DFT results

Q: What does hybrid DFT (HSE06) give for CuAuB2Se4 (space group I-4)?
A: The calculated energy band gap is 2.38 eV.